DFT results

Crystal	Space group	System	Theory	Remark	Result
NiMn3C	P4/mmm, #123	in the unit cell of Mn3NiN	DFT (PBEsol)	doubtful	magnetic moment 0.18 μB/atom
WHfC2	Pmm2, #25	-	PET-MAD-S 1.6 (machine-learned potential)	-	volume 11.6 Å³/atom
VTi2TaSi4	Pmmm, #47	-	DFT (r2SCAN)	-	density of states within about 0.2 eV of the Fermi level 0.482 states/eV per atom
Al3P2As	P3m1, #156	-2.4% biaxial strain parallel to (0001)	HSE06@PBE	-	calculated band gap 1.75 eV